Computed values

BaPd5 [P6/mmm] / GGA-PBEsol / net spin moment 0.00 μ_B/atom
Ge$_3$IrLa [I4mm], H$_\text{i}$ center / r²SCAN / interstitial hydrogen binding energy -0.57 eV / lattice volume expansion due to a single hydrogen interstitial 3.6 Å^3 / change in the cell's net magnetic moment due to a single hydrogen interstitial 0.00 Bohr magnetons
Cu: the Cu(111) surface with 1 Cl, 2 O and 1 H added, structure 7f37fd / PBEsol / energy change from the start 1.18 eV
HfIn$_2$O$_6$Rb$_2$ [C2/m] / HSE / calculated E$_{gap}$ 4.14 eV
NiPdRaSi$_2$ [Pbcm] / r²SCAN+rVV10 / heat of formation -0.60 eV per atom
defect chalcopyrite Al$_2$HgSe$_4$(101) [I$\bar{4}$] / r²SCAN+rVV10 (remark: may be polar) / surface energy γ 0.56 J m-2
Na2HgCl4 [Pbam] / r²SCAN+rVV10 / net spin moment 0.00 μ_B/atom
Si: the Si(001) surface with 1 Cl, 1 Ge and 3 Si added, structure 3bd5d1 / PBEsol / energy change from the start -0.30 eV
inverse spinel Mg$_2$O$_4$Ti [Imma] / r²SCAN / mean atomic volume 10.7 Å3/atom
SrBrCl [Pnma] / r²SCAN+rVV10 / mean atomic volume 27.1 Å3/atom
Na$_3$O$_4$V [Pnma] / HSE / calculated E$_{gap}$ 5.60 eV
BeCN2 [Pnma], (010) surface / r²SCAN+rVV10 / surface energy γ 0.77 J m-2
baddeleyite-type NbON [P21/c], (100) surface / HSE06, with the vacuum from r²SCAN+rVV10 / HSE06 ionization potential of the most stable surface 7.80 eV / electron affinity χ calculated with HSE06 5.04 eV
PaS$_4$Tl$_3$ [I$\bar{4}$3m] / r²SCAN+rVV10 / heat of formation -0.83 eV per atom
AlPO$_4$ molecular sieve with the ATO structure at 2.5 bar and 360 K, 100% CF$_4$ / r²SCAN-D4 / isosteric heat q$_{st}$ 33.4 kJ/mol
BBiSc$_3$ [Pm$\bar{3}$m] / r²SCAN+rVV10 / mean atomic volume 20.2 Å3/atom